Simulation summary

## lead phosphide (PbP) in #164
DFT (LDA) results
density of states within about 0.2 eV of the Fermi energy: 0.573 states/eV per atom
Fermi-surface average of v$_F$: 7.313 10⁵ m/s

## Ni3Sn4 in C2/m, +3.6% shear strain between [010] and [100]
GAM results
density of states within about 0.2 eV of the Fermi energy: 0.432 states/eV per atom
strain energy E$_s$: 2.979 meV per atom
shear stress: 1.428 GPa

## yttrium copper antimonide (YCu$_5$Sb) in #123
optB88-vdW results
density of states within about 0.2 eV of the Fermi energy: 0.509 states/eV per atom

## Ag$_2$In$_2$Se$_3$S in #6, [010] axis strained uniaxially by +1%
DFT (PBEsol) results
density of states within about 0.2 eV of the Fermi energy: 0.054 states/eV per atom
strain energy E$_s$: 0.310 meV per atom
stress along the uniaxial loading direction (positive for tension): 0.403 GPa

## HfRhPdZn intermetallic in #119
mBEEF results
density of states within about 0.2 eV of the Fermi energy: 0.288 states/eV per atom
Fermi-surface average of v$_F$: 6.951 10⁵ m/s

## Cd$_4$GeS$_5$ in #139, lattice fixed to that of Cd$_4$SnS$_5$
DFT (PBEsol) results
density of states within about 0.2 eV of the Fermi energy: 0.070 states/eV per atom

## In$_4$NPAs$_2$ in #160, [1-100] axis strained uniaxially by -2%
DFT (PBEsol) results
density of states within about 0.2 eV of the Fermi energy: 0.096 states/eV per atom
strain energy E$_s$: 1.968 meV per atom
stress along the uniaxial loading direction (positive for tension): -1.360 GPa

## WAg$_2$Ni intermetallic in #123
r2SCAN+rVV10 results
density of states within about 0.2 eV of the Fermi energy: 1.099 states/eV per atom
Fermi-surface average of v$_F$: 3.045 10⁵ m/s

## PdFeOTe in #129, -1.5% strain along [110], no Poisson relaxation
hybrid DFT (HSE06) results
remark: doubtful: it relaxed to a cell whose proportions differ from the given one's by over 8%
density of states within about 0.2 eV of the Fermi energy: 0.278 states/eV per atom
degree of spin polarisation around E$_F$: -2.50 %
largest atomic spin magnetic moment: 3.789 μ_B
strain energy E$_s$: 3.017 meV per atom
stress along the uniaxial loading direction (positive for tension): -3.851 GPa

## zirconium titanium vanadium sulfide (ZrTiVS$_6$) in #156, lattice fixed to that of ZrTiSnS$_6$
r2SCAN+D3(BJ) results
density of states within about 0.2 eV of the Fermi energy: 0.327 states/eV per atom
degree of spin polarisation around E$_F$: 89.77 %
largest atomic spin magnetic moment: 1.361 μ_B

## LaPtIn3 in I4mm
HISS results
density of states within about 0.2 eV of the Fermi energy: 0.380 states/eV per atom

## Ti2RuRh in Fm-3m
MS-PBEl results
density of states within about 0.2 eV of the Fermi energy: 0.929 states/eV per atom
Fermi-surface average of v$_F$: 3.294 10⁵ m/s

## chromium diarsenide in #12
rev-vdW-DF2 results
density of states within about 0.2 eV of the Fermi energy: 0.564 states/eV per atom

## Zr$_3$CoPtNiAl$_3$ in #174
SCAN+rVV10 results
density of states within about 0.2 eV of the Fermi energy: 0.440 states/eV per atom

## Ta$_4$WMoPt$_2$ intermetallic in #38
LAK results
density of states within about 0.2 eV of the Fermi energy: 0.586 states/eV per atom

## LaGa$_2$ intermetallic in #227
r2SCAN+SOC results
density of states within about 0.2 eV of the Fermi energy: 0.516 states/eV per atom